Ca2Ir4InGe3 (P-4m2) by MACE-MPA-0 (machine-learned potential) → bulk modulus 118 GPa